The (001) surface of C11b NbSi2 [I4/mmm] (8.2 Å film) was studied in r2SCAN, where its E_vac − EF equals 4.18 eV. Experimentally, NbSi2 (P6222) has a work function of 4.18 eV (298 K).
Within PBEsol, the (111) facet of fluorite-type PtSn2 (thickness t = 3.7 Å) is found to have an E_vac − EF of 4.11 eV.
Within rev-vdW-DF2, the (110) facet of HfTiC2 [P4/mmm] (thickness t = 4.5 Å) (remark: doubtful) is found to have an E_vac − EF of 3.66 eV.
The (001) surface of CrB-type NbB [Cmcm] (9.5 Å film) was studied in PBE, where its E_vac − EF equals 3.43 eV. In the lab, NbB (Cmcm) shows a work function of 3.58 eV (extrapolated to 0 K from linear high-temperature dependence).
The (11-20) facet of titanium monosulfide [P-6m2] (thickness t = 9.7 Å) was studied in LDA, where its E_vac − EF equals 3.91 eV.
Within PBEsol, the (001) facet of pyrite cobalt disulfide (thickness t = 8.1 Å) is found to have an E_vac − EF of 4.89 eV.
The (100) facet of Ru2GeSi [P21] (thickness t = 14.4 Å) was studied in PBE, where its E_vac − EF equals 4.56 eV.
Within AM05, the (11-20) surface of AlTaCSi [R3m] (4.5 Å film) is found to have an E_vac − EF of 3.92 eV.
The (100) facet of yttrium nickel borocarbide [I4/mmm] (thickness t = 3.5 Å) was studied in PBE, where its E_vac − EF equals 4.30 eV.
The (110) facet of rock-salt zinc oxide (thickness t = 7.7 Å) was studied in PBE+D3, where its E_vac − EF equals 5.04 eV. As measured, ZnO (wurtzite, P63mc) has a work function of 4.5 eV (nominal, varies with doping and surface).
A film with its surfaces parallel to the (100) planes of AuAl (approx. thickness 13 Å, Tl instead of the outermost Al) was studied in PBE, where its E_vac − EF equals 3.84 eV.
Within PBE, the (100) facet of LiCuIn4 [I422] (thickness t = 13.5 Å) is found to have an E_vac − EF of 3.80 eV.
The (100) facet of TiSi2-type titanium digermanide (thickness t = 4.9 Å) was studied in revPBE, where its E_vac − EF equals 4.49 eV.
Within PBE, the (010) facet of beta-tungsten diphosphide (thickness t = 16.8 Å) is found to have an E_vac − EF of 4.94 eV.
Within PBEsol, the (001) surface of MgCuAl2 [Cmcm] (3.6 Å film) is found to have an E_vac − EF of 4.16 eV.
The (001) facet of rock-salt gallium nitride (thickness t = 6.3 Å) was studied in PBEsol+D3, where its E_vac − EF equals 4.75 eV. Measurements on GaN (P63mc) find a work function of 4.1 eV.